monolayer MoS₂ with 0.7 O per nm² adsorbed, removal of one surface atom as SO(g), surface unit cell of 1.40 nm² by rev-vdW-DF2//r²SCAN+rVV10 (remark: not checked against measurements; an upper bound) -> minimum removal energy over the sites sampled, any ligands coming from the surface 3.61 eV
bare W(110), (cyclopentadienyl)tris(dimethylamido)zirconium adsorbed, 1.13 nm² cell by transition-state theory on optB88-vdW//r²SCAN+rVV10 (remark: not checked against measurements; crowded by its periodic images; the adsorbed molecule has a nearly broken bond) -> Arrhenius activation energy Ea,des for desorption of the intact molecule, T = 250 °C 3.47 eV, log10 of the rate coefficient for molecular desorption in s⁻¹ at 150 °C -19.4, log10 of the rate coefficient for molecular desorption in s⁻¹ at 250 °C -11.5, log10 of the rate coefficient for molecular desorption in s⁻¹ at 350 °C -6.2, log10 of the rate coefficient for molecular desorption in s⁻¹ at 450 °C -2.3
interstitial Cl in amorphous In-Ga oxide (In:Ga = 1:5), at a site where it rests at charge -1 as a chloride ion, with Cl bonded to Ga at 2.38 Å, In at 2.70 Å, Fermi level at the conduction band minimum, against ½Cl2 by HSE06 (remark: a learned potential made the glass; not checked against measurements; one site in one model) -> E_f (q = -1) -0.59 eV
first transition state in the aqueous cleavage of the Hf-O bond of Hf(OH)3-OHf(OH)3 (a cluster model of HfO2) by oxalic acid, 3 further explicit waters, etchant at 1 mol/L, a path on which the metal first binds the new group; at this point: Hf-O forms by ωB97M-V/SMD//B3LYP-D4 -> Wiberg bond order (WBO) of the hafnium–oxygen bond to the leaving group 0.42, charge of the central Hf in Knizia's intrinsic atomic orbital scheme 1.79 e, IAO atomic charge on the departing O atom -0.82 e, Hf-O Wiberg bond order (forming bond) 0.12
hcp Sr (P63/mmc), r2SCAN structure by r²SCAN + SOC -> specific Sharvin conductance, (0001) plane 0.312 ×10¹⁵ S/m², specific Sharvin conductance, (101̄0) plane 0.216 ×10¹⁵ S/m², specific Sharvin conductance, (112̄0) plane 0.222 ×10¹⁵ S/m², specific Sharvin conductance, (101̄1) plane 0.260 ×10¹⁵ S/m²
clean Si0.75Ge0.25(001)-2×1, gain peak (mostly the Si-H stretch of SiH bonded to Ge and two Si) in the infrared difference spectrum (after less before, reacting groups only, field normal to the surface, 20 cm-1 line width) of the step SiH2Cl2(g) → SiHCl2* + H* (at the two atoms of one dimer (bare Si and bare Si)), 2.4 nm² supercell by r²SCAN+rVV10 (remark: the product may have lower forms) -> vibrational frequency in the harmonic approximation 2162 cm⁻¹
NiAl (nickel monoaluminide) (Pm3̄m, cubic), [211] tensile deformation with full transverse and shear relaxation by RPBE (remark: the same calculation in r2SCAN missed its lab check) -> ideal tensile strength (ITS, first local maximum in true stress) 14.1 GPa
Sr_Zr at the 180° domain wall on (010) in polar orthorhombic ZrO₂ (space group Pca2_1), defect at (0, 0, 0) of the nonpolar prototype cell, charge state -2, one per 54 Å² of a wall that preserves the tetragonal pattern and polar-layer registry and moves with each O staying in its cation tetrahedron by HSE06 on r²SCAN+rVV10 geometries (remark: not checked against measurements) -> barrier to domain-wall motion in the defect-free reference, same wall area 0.041 eV
amorphous In-Ga-Zn oxide (In:Ga:Zn = 4:1:1), O atom (bonded to 2 In and 1 Ga; 3.91 Å from the defect) at an O vacancy holding two H (charge +2; as one H on metal and a hydroxyl; the missing O was bonded to 4 In; nearest metals In at 2.1 Å, In at 2.2 Å, In at 2.3 Å, In at 2.7 Å and In at 3.6 Å) by r2SCAN (remark: not checked against measurements; a learned potential made the glass; includes a lasting rearrangement of the glass; without the cell's charged background, about 0.2 eV higher per unit of positive charge; with the core hole its sign may differ) -> initial-state ΔBE(O 1s) vs. the O mean in the defect-free film -0.22 eV, initial-state contribution to the O 1s binding energy shift, referenced to the same atom with no defect present 0.01 eV
atomic H on the Ru/Si-terminated CsCl-type RuSi(110) surface, 1.4 H atoms/nm², most stable site by r²SCAN+rVV10 on rescaled rev-vdW-DF2 geometries (remark: the same calculation in rev-vdW-DF2 missed its lab check on pure metals) -> E_ads(H) vs. ½ H₂(g) (exothermic if < 0) -0.28 eV
beta-silicon nitride, Mg substitutional on Si (Mg_Si), charge 0, spin 1, about Cs symmetry, nucleus: N with 2 Si at 1.73 to 1.74 Å and 1 Mg at 1.98 Å, with the most spin by r²SCAN on HSE06 geometries (remark: in a test radical the isotropic part was over 25% off the all-electron value) -> isotropic hyperfine parameter A_iso of ¹⁴N 21.0 MHz, ¹⁴N dipolar HFCC A_dip (A∥ = A_iso + 2A_dip) 16.7 MHz
Pt₂Al₃ (P3̄m1, trigonal) by LAK (remark: not checked against measurements) -> SF, summed over both spins 17.7 Å⁻², average carrier speed at the Fermi level 10.9 ×10⁵ m/s, N(EF) 0.164 states/(eV atom)